| crystal | space group | system | functional | remark | result |
|---|---|---|---|---|---|
| Ag3I2ClBr6 | C2/m | - | PET-OMAD-S (machine-learned potential) | - | average volume per atom 29.1 A^3/atom |
| Ca-Sc-Zn compound CaSc₄Zn₅ | P4/mmm, #123 | (110) facet, 9.5 Å film | DFT (LDA) | - | work function Φ 3.74 eV |
| In₆P₂As₃Sb | C2, #5 | Ge atom occupying a P lattice site (GeP) (site 1 of 2), 1 in 6 | DFT-PBEsol | - | substitutional energy 1.07 eV |
| platinum nickel silicide (PtNi₃Si₄) | P2₁/m, #11 | Zn atom occupying a Si lattice site (ZnSi) (next to 6 Ni and 2 Si), 1 in 16 | DFT-r2SCAN | - | lattice parameter a 5.237 Å; b-axis length 3.406 Å; c 11.44 Å; mean dopant–neighbour distance over the 8 closest atoms 2.532 Å; relative change in volume per atom 0.293 % |
| Co-Pt-Ni compound Co₄PtNi₈ | C2/m, #12 | - | SevenNet-0 (machine-learned potential) | - | G_VRH 69.97 GPa; Hill-averaged Young's modulus 190.9 GPa; ν_H 0.364; v_L (polycrystal) 5.669 km s⁻¹; polycrystalline shear wave velocity 2.622 km s⁻¹; Debye temperature from elastic constants 391.9 K |
| Y-U-Bi compound Y₃UBi₄ | Pm-3m, #221 | - | DFT-r2SCAN | - | magnetization M 0.36 μ_B/atom |
| Pd-Ni-Al compound PdNi₂Al₃ | P4/mmm, #123 | (101) facet, 8.3 Å film | optB86b-vdW | - | DOS within ~0.2 eV of E_F 0.529 states/eV per atom |
| Mg2Y3 | P4/mmm | neutral Y interstitial, 40-atom cell, Y-rich | DFT-r2SCAN | - | defect formation energy 2.49 eV |
| lanthanum iron cobalt boride (LaFeCoB₂) | I-4m2, #119 | - | r²SCAN+rVV10 | - | average volume per atom 13.3 A^3/atom |
| PbSnS2 | - | (10-10) film, about 8 Å thick ({211} on the underlying cubic axes) | N12-SX | - | electron affinity χ 3.60 eV |
| TlCdF₂Br | P4mm, #99 | nanosheet, 1 layer | DFT (LDA) | doubtful: it includes the strain energy of another functional's geometry | heat of formation -1.52 eV/atom |
| YNiAl5 | P4/mmm | Hf substituting for Y, 1 in 4 | DFT-r2SCAN | - | lattice parameter a 4.173 Å; c 6.758 Å; mean dopant–neighbour distance over the 12 closest atoms 2.910 Å; relative change in volume per atom -1.972 % |
| strontium copper tin antimonide (SrCu₂SnSb₂) | P-3m1, #164 | neutral Cu monovacancy (VCu), 24-atom cell, from the pure elements | DFT-r2SCAN | - | defect formation energy 0.05 eV |
| HfZr₇C₄N | R3m, #160 | - | DFT-HSE06 | - | E_mix (ref. Hf₈C₄N and Zr₈C₄N, both R-3m) -1.165 meV atom⁻¹ |
| niobium molybdenum aluminum carbide (Nb₃MoAl₂C₂) | P3m1, #156 | - | DFT-PBEsol | - | heat of formation -0.50 eV/atom |
| kesterite-type MgCu₂SnSe₄ | - | Pb atom occupying a Sn lattice site (PbSn), 1 in 4 | r²SCANh | doubtful | calculated widest band gap in the vicinity of the Fermi level 0.565 eV |
| Mn₆CN₂ | P-31m, #162 | P atom occupying a N lattice site (PN), 1 in 6 | SOGGA | - | DOS within ~0.4 eV of E_F 0.799 states/eV per atom; spin polarization near the Fermi level 8.92 %; total magnetic moment per cell 38.09 Bohr magnetons; max. atomic spin moment m_s 2.231 Bohr magnetons |
| La-Rh-Co-Au compound La₆Rh₂CoAu | R3, #146 | Pt atom occupying a Rh lattice site (PtRh) (next to 1 Au and 6 La), 1 in 8 | vdW-DF-C09 | doubtful: it includes the strain energy of another functional's geometry | substitutional energy -0.60 eV |
| Cr3Si-type Nb₃Pt | - | Cr atom occupying a Nb lattice site (CrNb), 1 in 24 | DFT-PBEsol | - | substitutional energy 0.73 eV |
| rubidium iridium oxide (Rb₄IrO₄) | C2/m, #12 | neutral Rb monovacancy (VRb) (6-fold site), 36-atom cell | DFT-r2SCAN | - | average nearest-neighbor outward relaxation at the defect site 0.204 Å; largest displacement magnitude among host-lattice atoms 0.278 Å |
| Mg3Rh2PdIn3 | P-62m | neutral Pd-on-In antisite, 27-atom cell | DFT-r2SCAN | - | DOS within ~0.4 eV of E_F 0.441 states/eV per atom |
| AgAlSe2 | P42/m | (101) surface, 8.6 Å film | DFT-PBEsol | - | electron affinity χ 3.67 eV |
| Cd₄HgSSe₄ | Imm2, #44 | (100) facet, 4.3 Å film | DFT-HSE06 | - | calculated E_g (direct) 2.458 eV |
| barium calcium tin oxide (Ba₄CaSn₃O₁₂) | Im-3m, #229 | neutral O monovacancy (VO) (next to 2 Sn), 40-atom cell | OFR2 | - | DOS within ~0.4 eV of E_F 0.639 states/eV per atom |
| YAlCO | P6₃mc, #186 | N atom occupying a C lattice site (NC), 1 in 8 | r²SCAN+D3(BJ)-ATM | - | substitutional energy -1.16 eV |
| Y-Ag-Cu compound YAgCu | I4mm, #107 | - | PET-OMAD-S (machine-learned potential) | - | G_VRH 31.40 GPa; Hill-averaged Young's modulus 84.04 GPa; elastic tensor component C11 105.4 GPa; elastic tensor component C12 70.76 GPa; elastic tensor component C13 75.35 GPa; elastic tensor component C33 131.6 GPa |
| neptunium palladium germanide (NpPd₂Ge₂) | I4/mmm, #139 | (100) facet, 4.1 Å film | DFT-PBEsol | - | magnetization M 0.83 μ_B/atom |
| BaNi₂P₂O₈ | R-3, #148 | Sn atom occupying a P lattice site (SnP), 1 in 8 | DFT-HSE06 | not the ground state | calculated widest band gap in the vicinity of the Fermi level 4.117 eV; calculated occupied-unoccupied gap 0.370 eV; total magnetic moment per cell 15 Bohr magnetons; max. atomic spin moment m_s 1.737 Bohr magnetons |
| ilmenite-type ZnSiO₃ | R-3, #148 | Sb atom occupying a Si lattice site (SbSi), 1 in 8 | DFT-HSE06 | - | calculated widest band gap in the vicinity of the Fermi level 3.220 eV; calculated occupied-unoccupied gap 0.936 eV; total magnetic moment per cell 1 Bohr magnetons; max. atomic spin moment m_s 0.200 Bohr magnetons |
| cadmium chloride (CdCl₂) | R-3m, #166 | nanosheet, 2 layers | r²SCAN+D3(BJ) | - | cleavage energy E_cl 0.20 J/m^2 |
| two-layer pseudowollastonite (CaSiO₃) | - | Pb atom occupying a Si lattice site (PbSi) (site 1 of 2), 1 in 6 | DFT-HSE06 | - | lattice parameter a 11.96 Å; b-axis length 6.866 Å; c 10.77 Å; mean dopant–neighbour distance over the 4 closest atoms 2.026 Å; relative change in volume per atom 3.317 % |
| Ba-Zr-Ir compound BaZrIr | P4/nmm, #129 | - | DFT-HSE06 | - | DOS within ~0.2 eV of E_F 0.791 states/eV per atom |